Simulation summary

Task: estimate the r2SCAN result for an O vacancy holding two H in amorphous In-Zn oxide (In:Zn = 1:3) (remark: a learned potential made the glass; not checked against measurements).
Answer: site-to-site variation (standard deviation) of the reaction energy per H, vacancy (q = 0) filled from H₂ gas to give the filled vacancy (q = 0), Fermi level at CBM 0.24 eV and site-to-site variation (standard deviation) of the reaction energy per H, vacancy (q = +2) filled from H₂ gas to give the filled vacancy (q = 0), Fermi level at CBM 0.36 eV

Q: What does r2SCAN give for oxygen vacancy containing a single hydrogen atom, amorphous InGaZnO₄, 270 K/ps cooling (remark: a learned potential made the glass; not checked against measurements)?
A: The site-to-site variation (standard deviation) of the reaction energy per H, vacancy (q = 0) filled from H₂ gas to give the filled vacancy (q = +1), Fermi level at CBM is 0.30 eV and the site-to-site variation (standard deviation) of the reaction energy per H, vacancy (q = +2) filled from H₂ gas to give the filled vacancy (q = +1), Fermi level at CBM is 0.47 eV.